crystal; space group; case; theory; remark; result
MgPtPdGe; #216; (110) surface plane, 8.8 Å thick film; r²SCAN+rVV10; -; near-Fermi-level density of states (DOS, window half-width ≈ 0.2 eV) 0.422 states/eV per atom
LaYAgAl; #99; (110) surface plane, 10.1 Å thick film; rev-vdW-DF2; -; near-Fermi-level density of states (DOS, window half-width ≈ 0.2 eV) 0.939 states/eV per atom
Ru3CoAl4; -; (100) film, about 8 Å thick ({110} on the underlying cubic axes), with Cu for the outermost Al; r²SCAN; -; "near-Fermi-level density of states (DOS, window half-width ≈ 0.2 eV) 0.696 states/eV per atom; spin polarization around the Fermi energy -32.66 %; max. atomic spin moment ms 1.980 μB"
Y5Sc4In4; #87; (101) surface plane, 4.4 Å thick film; r²SCAN+D3(BJ); -; near-Fermi-level density of states (DOS, window half-width ≈ 0.2 eV) 0.809 states/eV per atom
Rh2Pd3; -; (0001) slab, ~11 Å thick ({111} of the parent cubic lattice), outermost Rh replaced by Co; PBEsol+SOC; -; "near-Fermi-level density of states (DOS, window half-width ≈ 0.2 eV) 1.269 states/eV per atom; max. atomic spin moment ms 2.004 μB; maximum on-site orbital magnetic moment (absolute value) 0.128 μB"
FeB-type LaSi; #62; -; PBEsol; -; near-Fermi-level density of states (DOS, window half-width ≈ 0.2 eV) 0.875 states/eV per atom
GeSi3C3Sn; #38; (010) surface plane, 10.3 Å thick film; r²SCAN; doubtful; near-Fermi-level density of states (DOS, window half-width ≈ 0.2 eV) 0.252 states/eV per atom
Ir4Ni5; I4/mmm; (110) surface, 5.5 Å film; vdW-DF2; -; near-Fermi-level density of states (DOS, window half-width ≈ 0.2 eV) 1.845 states/eV per atom
LaIrAs2; #166; (11-20) surface plane, 8.1 Å thick film; optB88-vdW; doubtful; near-Fermi-level density of states (DOS, window half-width ≈ 0.2 eV) 0.473 states/eV per atom
Ti6Sn2O; #225; (111) surface plane, 9.5 Å thick film; HSE06; -; near-Fermi-level density of states (DOS, window half-width ≈ 0.2 eV) 0.780 states/eV per atom
Au2In6Sn; #164; (10-10) surface plane, 4.0 Å thick film; r²SCAN; doubtful; near-Fermi-level density of states (DOS, window half-width ≈ 0.2 eV) 0.493 states/eV per atom
V6Mo; -; (100) slab, ~9 Å thick ({332} of the parent cubic lattice), outermost V replaced by Ta; PBEsol; -; near-Fermi-level density of states (DOS, window half-width ≈ 0.2 eV) 1.321 states/eV per atom